DFT results

Within DFT-r2SCAN, CeRe3B2 [P6/mmm, No. 191] is found to have a formation energy from the elements of -0.20 eV/atom. NaCaBi [P4/nmm] was studied in r2SCAN+rVV10, where its volume equals 35.7 Å³/atom.